compound & space group & functional & remark & calculated electronic band gap [eV] \\
\hline
Hf3PTe3 & I4132 & HSE06 hybrid DFT & - & 0.08 \\
BiSnF5 & Cm & r2SCAN meta-GGA & - & 3.71 \\
rhombohedral CeK2O12Te3 & R-3m, rhombohedral & r2SCAN meta-GGA & - & 2.17 \\
KMgCl3 & Pm-3m & HSE06 hybrid DFT & - & 5.83 \\
monoclinic Ba2O13Ti6 & C2/m, monoclinic & HSE06 hybrid DFT & - & 1.38 \\
HfCoZnAl & F-43m & HSE06 hybrid DFT & - & 0.00 \\
BaSr3F8 & Pm-3m & HSE06 hybrid DFT & - & 8.62 \\
cubic GeTe8V4 & F-43m, cubic & HSE06 hybrid DFT & - & 0.00 \\
hexagonal F8Rb3Tc & P63mc, hexagonal & HSE06 hybrid DFT & - & 3.92 \\
NaB15 & I212121 & HSE06 hybrid DFT & - & 2.12 \\
monoclinic CsO3PbY & P21/m, monoclinic & HSE06 hybrid DFT & - & 3.73 \\
K2NiF4-type Ba2O4Sn & - & HSE06 hybrid DFT & - & 4.37 \\
rhombohedral Hf2In2Rh3 & R-3m, rhombohedral & r2SCAN meta-GGA & - & 0.00 \\
triclinic F8MnTl2 & P-1, triclinic & HSE06 hybrid DFT & - & 0.47 \\
hexagonal FrN4 & P6/mmm, hexagonal & HSE06 hybrid DFT & - & 0.00 \\
SrAgGa4 & Cmcm & r2SCAN meta-GGA & - & 0.00 \\
monoclinic IrO6Rb2Sr2 & C2/m, monoclinic & HSE06 hybrid DFT & - & 2.36 \\
orthorhombic AgRbTe2Zn & Cmme, orthorhombic & HSE06 hybrid DFT & - & 2.39 \\
triclinic BaBi7O24Ti6 & P1, triclinic & HSE06 hybrid DFT & - & 0.87 \\
Ba2Au3Zn4Bi & P-4m2 & r2SCAN meta-GGA & - & 0.00 \\
SrNb3S6 & P63/mcm & HSE06 hybrid DFT & - & 0.00 \\
orthorhombic Br5In2V & Fmm2, orthorhombic & HSE06 hybrid DFT & - & 2.14 \\
orthorhombic AgBeF5Sr & Cmcm, orthorhombic & HSE06 hybrid DFT & - & 4.29 \\
trigonal Cl6PbRbTm & P312, trigonal & HSE06 hybrid DFT & 4f levels left out & 5.50 \\
cubic Al2Mn3O12Si3 & Ia-3d, cubic & HSE06 hybrid DFT & - & 5.38 \\
trigonal O2PbS2SrZn2 & P3m1, trigonal & HSE06 hybrid DFT & - & 3.32 \\
triclinic C16H14N2O4 & P-1, triclinic & HSE06 hybrid DFT & - & 3.53 \\
monoclinic Ag2Ba2In3 & C2/m, monoclinic & r2SCAN meta-GGA & - & 0.00 \\
triclinic BrMoNdO4 & P-1, triclinic & r2SCAN meta-GGA & 4f levels left out & 2.33 \\
orthorhombic Al4CoPtY2 & Amm2, orthorhombic & r2SCAN meta-GGA & - & 0.00 \\
BiMnPa2O8 & I-4 & r2SCAN meta-GGA & - & 0.62 \\
monoclinic C14H21NO3 & P21, monoclinic & HSE06 hybrid DFT & - & 4.59 \\